| Formula | Symmetry | Method | Result |
|---|---|---|---|
| KMnO₂ | P2₁/m, monoclinic | r2SCAN+U shifted to the HSE06 gap | direct absorption onset at α = 1 μm⁻¹ 4.09 eV; computed offset of the absorption onset above the band gap 0.17 eV; direct absorption onset at α = 10 μm⁻¹ 4.88 eV; absorption coefficient at 589 nm from direct transitions 0.00 per μm; η_max of an ideal 0.5 μm thick solar cell (direct transitions only) 0.0 % |
| C₇H₈ClNO₆ | P1̄, triclinic | r2SCAN+rVV10 | electron occupation of the 2p subshell per carbon atom 2.7; band center ε_2p − E_VBM of occupied C states -4.17 eV; electron occupation of the 1s subshell per hydrogen atom 0.6; band center ε_1s − E_VBM of occupied H states -6.06 eV; electron occupation of the 2p subshell per oxygen atom 4.7; band center ε_2p − E_VBM of occupied O states -3.19 eV |
| RbAu₃Se₂ | P3̄m1, trigonal | r2SCAN+SOC | spin splitting ΔEVB 0.00 meV; valence-band spin-splitting constant 0.00 eV Å; conduction band spin-splitting energy 0.00 meV; SOC-induced spin-splitting parameter α (conduction band) 0.00 eV Å |
| IrPdIn₂ | Fm3̄m, cubic | r²SCAN | real part of the dielectric constant at a wavelength of 633 nm -3.3; imaginary permittivity ε″ at 633 nm 10 |
| FeZn₃ | P4/mmm, tetragonal | r²SCAN | net spin moment 0.7 μ_B/atom |
| In₆Ga₂Sn | C2/m, monoclinic | r²SCAN | Bader volume averaged over In sites 26.0 Å³; Bader volume averaged over Ga sites 21.1 Å³; Bader volume averaged over Sn sites 28.7 Å³ |
| Li₃WRh₄ | I4/mmm, tetragonal | r²SCAN | Bader volume averaged over Li sites 2.8 Å³; Bader volume averaged over W sites 14.2 Å³; Bader volume averaged over Rh sites 19.9 Å³ |
| Na₃Ca₂MoO₆ | C2/m, monoclinic | r2SCAN+U | average QTAIM charge of Na 0.87 e; average QTAIM charge of Ca 1.53 e; average QTAIM charge of Mo 2.59 e; average QTAIM charge of O -1.37 e |
| CuMg₂(PO₄)₂ | P1̄, triclinic | r2SCAN+SOC | Cu orbital moment for magnetization along [1 0.82 −0.03] 0.024 Bohr magnetons; Cu orbital moment for magnetization along [−0.88 1 −0.45] 0.028 Bohr magnetons |
| RhTh₄Te₂Se | P2/m, monoclinic | r2SCAN+rVV10 | formation energy from the elements -1.3 eV atom⁻¹ |
| CoRuGaGe | F-43m | r²SCAN | average QTAIM charge of Co -0.04 e; average QTAIM charge of Ru -0.68 e; average QTAIM charge of Ga 0.51 e; average QTAIM charge of Ge 0.21 e |
| KPdPaTe₃ | Cmcm, orthorhombic | r2SCAN+rVV10 | V/N 31 Å³ per atom |